Calculations on a neutral Ti vacancy (next to 8 Ti and 6 W) in TiW [Pmmn] (32-atom cell) with HSE06 yield a density of states within about 0.4 eV of the Fermi energy of 0.783 states/eV per atom.

Calculations on B2 Ca1 Co3 [P6/mmm] with HSE06 yield a density of states within about 0.4 eV of the Fermi energy of 0.161 states/eV per atom.